Calculated properties

When the (100) facet of K2Sn3Te5 (C2/m) (20.4 Å film) is calculated with HSE06 hybrid DFT, the surface formation energy is 0.09 J/m^2.
We ran r2SCAN meta-GGA on the (100) facet of Sr2GaNbO6 (I4/m) (11.1 Å film) and found that its VBM depth below vacuum is 6.09 eV.